Calculated properties

With SevenNet-l3i5+D3(BJ) (machine-learned potential), we obtain for 4H-CSi an energy relative to the R3m structure of 1.26 meV/atom.